Computed values

Crystal, Space group, System, Functional, Remark, Result
alpha-quartz SiO2, P3221, "Mg on Si's site next to interstitial K, charge 0, spin 1/2, about C1 symmetry, nucleus: O with 1 Si at 1.61 Å, 1 Mg at 2.03 Å and 1 K at 2.43 Å, 2.37 Å from the atom with the most spin", r²SCAN on HSE06 geometries, "HSE06, which gave the structure, may spread the hole too far", electric quadrupole interaction constant eQV_zz/h of O-17 -6.03 MHz; atomic spin population (Voronoi partitioning) 0.360 electrons
monoclinic gallium oxide, -, "complex formed by a Be dopant on a Ga site and a Si dopant on a Ga site, charge +1, spin 1/2, on the Ga site with 4 O at a mean 1.84 Å and the Ga site with 4 O at a mean 1.84 Å, about Cs symmetry, nucleus: O with 1 Be at 1.60 Å and 2 Ga at 1.83 to 1.93 Å, 2.7 Å from the atom with the most spin, mean of 2 alike", r²SCAN on HSE06 geometries, -, electric quadrupole interaction constant eQV_zz/h of O-17 5.06 MHz; atomic spin population (Voronoi partitioning) 0.041 electrons
cubic yttrium oxide, -, "complex formed by a F dopant on an O site and a N dopant on an O site, charge +1, spin 1/2, about C1 symmetry, nucleus: O with 4 Y at 2.21 to 2.34 Å, 4.64 Å from the atom with the most spin", r²SCAN on HSE06 geometries, -, electric quadrupole interaction constant eQV_zz/h of O-17 -0.75 MHz; atomic spin population (Voronoi partitioning) 0.018 electrons
alpha-alumina, R-3c, "complex formed by a Zn dopant on an Al site and a Zn dopant on an Al site, charge +1, spin 3/2, about C1 symmetry, nucleus: O with 3 Al at 1.89 to 1.96 Å and 1 Zn at 2.14 Å, 2.48 Å from the atom with the most spin", r²SCAN on HSE06 geometries, the ground state is unsure, electric quadrupole interaction constant eQV_zz/h of O-17 -5.16 MHz; atomic spin population (Voronoi partitioning) 0.322 electrons
HZO, Pc, "Co dopant on a Hf site, polar orthorhombic phase, Hf and Zr in alternate (001) planes, charge 0, spin 5/2, about C1 symmetry, nucleus: O with 1 Co at 2.09 Å, 1 Hf at 2.10 Å and 2 Zr at 2.12 to 2.23 Å, 2.09 Å from the atom with the most spin", r²SCAN on HSE06 geometries, "a lower, rearranged state exists", electric quadrupole interaction constant eQV_zz/h of O-17 -1.15 MHz; atomic spin population (Voronoi partitioning) 0.117 electrons
tetragonal hafnium silicate, I4_1/amd, "complex formed by a F dopant on an O site and a H interstitial, charge -1, spin 1/2, about C1 symmetry, nucleus: O with 1 Si at 1.61 Å and 2 Hf at 2.20 Å, 2.2 Å from the atom with the most spin", DD-PBE0 on HSE06 geometries, "this charge is never the stable one; the sign means little, as η is near 1", electric quadrupole interaction constant eQV_zz/h of O-17 2.78 MHz
m-hafnium oxide, -, "complex formed by a Ca dopant on a Hf site and a Ta dopant on a Hf site, charge -2, spin 1/2, about C1 symmetry, nucleus: O with 1 Hf at 1.98 Å, 1 Ta at 1.99 Å and 1 Ca at 2.33 Å, 1.99 Å from the atom with the most spin", DFT-HSE06, "the sign means little, as η is near 1", electric quadrupole interaction constant eQV_zz/h of O-17 -1.96 MHz; electric field gradient asymmetry parameter 0.92
rutile tin dioxide, -, "complex formed by a Ga dopant on a Sn site and an O-site vacancy, charge +2, spin 1/2, about Cs symmetry, nucleus: O with 1 Ga at 1.96 Å and 2 Sn at 2.11 Å, 2.74 Å from the atom with the most spin, mean of 2 alike", r²SCAN on HSE06 geometries, -, electric quadrupole interaction constant eQV_zz/h of O-17 5.88 MHz; atomic spin population (Voronoi partitioning) 0.052 electrons
monoclinic zirconia, P2_1/c, "complex formed by a C dopant on an O site and a Sr dopant on a Zr site, charge -1, spin 1/2, on the O site with 3 Zr at a mean 2.09 Å, about C1 symmetry, nucleus: O with 4 Zr at 2.13 to 2.27 Å, 2.71 Å from the atom with the most spin", r²SCAN on HSE06 geometries, -, electric quadrupole interaction constant eQV_zz/h of O-17 -0.84 MHz; atomic spin population (Voronoi partitioning) 0.013 electrons
A-type lanthanum oxide, -, "complex formed by a Hf dopant on a La site and a N dopant on an O site, charge +1, spin 1/2, on the O site with 6 La at a mean 2.73 Å, about C1 symmetry, nucleus: O with 1 Hf at 2.12 Å and 3 La at 2.47 to 2.58 Å, 2.63 Å from the atom with the most spin", r²SCAN on HSE06 geometries, this charge is never the stable one, electric quadrupole interaction constant eQV_zz/h of O-17 -1.16 MHz; atomic spin population (Voronoi partitioning) 0.083 electrons
wurtzite ZnO, P63mc, "N on O's site next to interstitial Li, charge +1, spin 1/2, about Cs symmetry, nucleus: O with 4 Zn at 1.93 to 2.00 Å, 3.14 Å from the atom with the most spin", r²SCAN on HSE06 geometries, -, electric quadrupole interaction constant eQV_zz/h of O-17 0.44 MHz; atomic spin population (Voronoi partitioning) 0.048 electrons
rutile titanium dioxide, P4_2/mnm, "Mn dopant on a Ti site, charge 0, spin 3/2, about D2h symmetry, nucleus: O with 1 Mn at 1.93 Å and 2 Ti at 1.94 to 1.99 Å, 1.93 Å from the atom with the most spin, mean of 2 alike", r²SCAN on HSE06 geometries, -, electric quadrupole interaction constant eQV_zz/h of O-17 -4.00 MHz; atomic spin population (Voronoi partitioning) 0.006 electrons
cubic magnesium oxide, Fm-3m, "complex formed by a Na dopant on a Mg site and a Ti dopant on a Mg site, charge -1, spin 1, about C2v symmetry, nucleus: O with 5 Mg at 2.03 to 2.10 Å and 1 Ti at 2.20 Å, 2.2 Å from the atom with the most spin, mean of 2 alike", r²SCAN on HSE06 geometries, -, electric quadrupole interaction constant eQV_zz/h of O-17 -0.22 MHz; atomic spin population (Voronoi partitioning) 0.060 electrons